Computed values

gas-phase reaction Ir(allyl)(CO)2 → Ir(allyl)(CO) + CO by a collision-limit estimate on ωB97M-V//PBE0-D3(BJ) (remark: not checked against measurements) -> upper limit of log10 k∞ (k∞ in s⁻¹) at 200 °C -7.8, upper limit of log10 k∞ (k∞ in s⁻¹) at 300 °C -3.3, upper limit of log10 k∞ (k∞ in s⁻¹) at 400 °C -0.1
rutile-type TiO2–SnO2 superlattice with (001) interfaces, alternating 2 and 2 cation planes, zero stress by LDA (remark: not checked against measurements) -> energy with respect to 0.5 rutile TiO2 + 0.5 rutile SnO2 122.4 meV per formula unit
4H-SiC, Zn_C, at the 2b Wyckoff position with 4 Si nearest neighbours, average distance 1.88 Å by r²SCAN with HSE06 band edges (remark: such peaks were too low in GaN) -> emission maximum assuming radiative hole capture by a center of charge 0 1.38 eV
non-crystalline InGaZnO4, Ga atom (neighbours O at 1.85 and 1.89 Å; H at 1.55 Å; nearest metal Zn at 2.69 Å; 1.55 Å from the defect) at an O vacancy holding one H (charge 0; as H on metal; the missing O was bonded to 1 In, 1 Ga and 1 Zn; nearest metals Ga at 1.6 Å, In at 1.8 Å, Ga at 2.6 Å, Ga at 3.5 Å and Ga at 3.6 Å) by LAK on r²SCAN geometries (remark: not checked against measurements; a learned potential made the glass; the structure isn't a minimum in HSE06; the isotropic part lacks core polarization; this form is never the stable one in HSE06) -> isotropic ⁶⁹Ga hyperfine interaction A_iso -45.0 MHz, ⁶⁹Ga principal HFCC (smallest in magnitude) 127 MHz, ⁶⁹Ga hyperfine coupling Ayy (intermediate-magnitude principal value) -127 MHz, principal ⁶⁹Ga hyperfine coupling constant of largest magnitude -136 MHz
glassy Si4O5N2, reaction Si-N + H2O → Si-OH + H-N of one molecule with one Si-N bond, one site selected as typical, initial bond length 1.73 Å, attacked Si linked to 2 O and 2 N, leaving-group N to 3 Si at 107° and 129° to the bond being broken by PBE0-D3(BJ) on r²SCAN+rVV10 geometries (remark: not checked against measurements; a learned potential made the glass; other bonds change too) -> energy of the unreacted molecule adjacent to the bond vs. the isolated molecule and guest-free glass -0.57 eV
amorphous oxide of In and Ga in the atomic ratio 1:1, In atom (neighbours O at 2.06, 2.11, 2.14, 2.17 and 2.30 Å; nearest metal Ga at 2.92 Å; 2.34 Å from the defect) at an O vacancy (charge +1; the missing O was bonded to 3 In and 1 Ga; nearest metals Ga at 2.1 Å, In at 2.1 Å, In at 2.3 Å, In at 2.5 Å and Ga at 3.3 Å) by LAK on r²SCAN geometries (remark: not checked against measurements; a learned potential made the glass; the isotropic part lacks core polarization; this form is never the stable one in HSE06) -> ¹¹⁵In isotropic hyperfine coupling constant 266 MHz, ¹¹⁵In HFCC (smallest-magnitude principal component) 252 MHz, A_mid(¹¹⁵In) (hyperfine principal value of intermediate magnitude) 254 MHz, largest-magnitude eigenvalue of the In-115 hyperfine matrix 292 MHz
amorphous In-Zn oxide (In:Zn = 1:2), O atom (bonded to 2 In and 2 Zn; 3.81 Å from the defect) at an O vacancy (charge 0; the missing O was bonded to 2 In and 2 Zn; nearest metals In at 1.5 Å, Zn at 1.9 Å, In at 2.6 Å, Zn at 3.0 Å and Zn at 3.0 Å) by r²SCAN (remark: such values missed their lab check; a learned potential made the glass; the sign means little, as η is near 1) -> ¹⁷O C_Q -0.90 MHz, asymmetry parameter η of the electric field gradient tensor 0.98
single oxygen vacancy co-decorated with H and F near the amorphous Al2O3/amorphous InGaZnO4 heterointerface, 0.6 Å into the a-Al2O3 from interface 1 by r²SCAN (remark: one site in one model; a lower structure may be missing; not checked against measurements) -> energy of the passivating reaction with atom exchange against H2 and F2 molecules (negative when exothermic), Fermi level mid-gap in amorphous InGaZnO4 -5.02 eV, passivation reaction energy (negative if exothermic) from HF (Fermi level at mid-gap of amorphous InGaZnO4) -2.20 eV